Calculations on ScAlP2 in P3m1 with rev-vdW-DF2 yield an electron effective mass of 0.77 electron masses.